{"compound": "amorphous HfO2 with 6.7 OH per nm²", "system": "(dimethylamino)dimethyl(3,3,3-trifluoropropyl)silane adsorbed, 1.19 nm² cell, gas at 10 Pa", "method": "transition-state theory on optB88-vdW//r2SCAN+rVV10", "remark": "not checked against measurements; one patch of a glass that a learned potential made", "log10 of the equilibrium fractional coverage by the intact molecule at 250 °C, ignoring reactions": -3.4}
{"compound": "bare TiN(100)", "system": "H2 adsorbed on a full inhibitor layer of ethanethiol (bound by EtSH → C2H5S* + ½ H2; 5.0 per nm²), 1.78 nm² cell, gas at 10 Pa", "method": "transition-state theory on optB88-vdW//r2SCAN+rVV10", "remark": "r2SCAN+rVV10 missed its lab check on layers' densities and losses", "log10 of the equilibrium fractional coverage by the intact molecule at 250 °C, ignoring reactions": -10.5}